First-principles data

According to r²SCAN, V2Mo2Al (C2/m) has a mean Bader basin volume V_Bader of V of 11.8 Å^3, a mean Bader basin volume V_Bader of Mo of 18.9 Å^3 and a mean Bader basin volume V_Bader of Al of 11.2 Å^3.
At the r²SCAN level, Hf2TiRh (P4/mmm) shows a mean Bader basin volume V_Bader of Hf of 17.1 Å^3, a mean Bader basin volume V_Bader of Ti of 13.9 Å^3 and a mean Bader basin volume V_Bader of Rh of 25.1 Å^3.
At the r2SCAN+rVV10 level, Y8P3Te3Se (R-3m) shows a mean Bader basin volume V_Bader of Y of 18.8 Å^3, a mean Bader basin volume V_Bader of P of 32.1 Å^3, a mean Bader basin volume V_Bader of Te of 40.2 Å^3 and a mean Bader basin volume V_Bader of Se of 31.6 Å^3.
According to r²SCAN, CuCrSe2 (R3m) has a mean Bader basin volume V_Bader of Cu of 14.8 Å^3, a mean Bader basin volume V_Bader of Cr of 10.8 Å^3 and a mean Bader basin volume V_Bader of Se of 25.4 Å^3.
At the r²SCAN level, LiPdRhO4 (Imma) shows a mean Bader basin volume V_Bader of Li of 3.4 Å^3, a mean Bader basin volume V_Bader of Pd of 11.1 Å^3, a mean Bader basin volume V_Bader of Rh of 11.8 Å^3 and a mean Bader basin volume V_Bader of O of 12.8 Å^3.
At the r²SCAN level, Heusler Co2MnGa shows a mean Bader basin volume V_Bader of Co of 12.0 Å^3, a mean Bader basin volume V_Bader of Mn of 10.3 Å^3 and a mean Bader basin volume V_Bader of Ga of 11.6 Å^3.
At the r²SCAN level, YCu2In (Pmma) shows a mean Bader basin volume V_Bader of Y of 16.6 Å^3, a mean Bader basin volume V_Bader of Cu of 15.2 Å^3 and a mean Bader basin volume V_Bader of In of 27.5 Å^3.
According to r²SCAN, ScInIrO6 (P-31c) has a mean Bader basin volume V_Bader of Sc of 8.2 Å^3, a mean Bader basin volume V_Bader of In of 11.9 Å^3, a mean Bader basin volume V_Bader of Ir of 10.6 Å^3 and a mean Bader basin volume V_Bader of O of 12.7 Å^3.
According to r²SCAN, Mn4AuSiC2 (P-6m2) has a mean Bader basin volume V_Bader of Mn of 9.3 Å^3, a mean Bader basin volume V_Bader of Au of 19.3 Å^3, a mean Bader basin volume V_Bader of Si of 15.5 Å^3 and a mean Bader basin volume V_Bader of C of 9.4 Å^3.
According to r²SCAN, NiPt5Zn6 (P2/m) has a mean Bader basin volume V_Bader of Ni of 12.2 Å^3, a mean Bader basin volume V_Bader of Pt of 18.3 Å^3 and a mean Bader basin volume V_Bader of Zn of 10.3 Å^3.
At the r²SCAN level, Ti4In3 (P6_3/m) shows a mean Bader basin volume V_Bader of Ti of 15.0 Å^3 and a mean Bader basin volume V_Bader of In of 24.8 Å^3.
According to r²SCAN, CrSbSe2 (R-3m) has a mean Bader basin volume V_Bader of Cr of 10.3 Å^3, a mean Bader basin volume V_Bader of Sb of 32.3 Å^3 and a mean Bader basin volume V_Bader of Se of 26.6 Å^3.
At the r²SCAN level, BaTe3O7 (P2_1/c) shows a mean Bader basin volume V_Bader of Ba of 25.0 Å^3, a mean Bader basin volume V_Bader of Te of 18.1 Å^3 and a mean Bader basin volume V_Bader of O of 14.8 Å^3.
At the r²SCAN level, Nd3Co4Sn13 (Pm-3n) shows a mean Bader basin volume V_Bader of Nd of 20.5 Å^3, a mean Bader basin volume V_Bader of Co of 15.3 Å^3 and a mean Bader basin volume V_Bader of Sn of 24.4 Å^3.
According to r²SCAN, Ag6AlF12 (R-3) has a mean Bader basin volume V_Bader of Ag of 17.0 Å^3, a mean Bader basin volume V_Bader of Al of 3.0 Å^3 and a mean Bader basin volume V_Bader of F of 13.2 Å^3.
At the r²SCAN level, Hf2SeS2 (Immm) shows a mean Bader basin volume V_Bader of Hf of 13.1 Å^3, a mean Bader basin volume V_Bader of Se of 28.4 Å^3 and a mean Bader basin volume V_Bader of S of 24.6 Å^3.